DFT results

Compound  Symmetry  Case  Theory  Result
4H-SnS2  -  -  r2SCAN+D3(BJ)  mean atomic volume 23.0 Å^3/atom
hexagonal WMoSe2Te2  P-6m2, hexagonal  +1.5% isotropic strain within the (0001) plane  PET-OMat-S+D3(BJ) (machine-learned potential)  total energy per atom referenced to zero strain 5.797 meV/atom; half-trace of the in-plane stress tensor (compression negative) 2.714 GPa